r²SCAN predicts that Ge₅La₈Se [No. 82] has a B0 of 54 GPa.
r²SCAN gives In₄Mg₇ [No. 187] a B0 of 45 GPa.
r2SCAN+rVV10 predicts that GaPtSr₂ [No. 160] has a B0 of 27 GPa.
r²SCAN gives FePTa₄ [No. 124] a B0 of 230 GPa.
r²SCAN gives Sc₅Se₃ [No. 62] a B0 of 78 GPa.
r2SCAN+rVV10 gives ilmenite-type MgO₃Sn a B0 of 164 GPa.
r²SCAN predicts that NSi₃V₅ [No. 193] has a B0 of 216 GPa.
r²SCAN gives Fe₈Ga [No. 148] a B0 of 166 GPa.
r²SCAN predicts that ordered Mg₀.₂₅Zn₀.₇₅S [No. 121] has a B0 of 73 GPa.
r²SCAN gives D022 Al₃Nb a B0 of 136 GPa.
r²SCAN predicts that MgO₆Pt₃ [No. 65] has a B0 of 212 GPa.
r²SCAN gives NiCuSnSb [Pmma] a B0 of 104 GPa.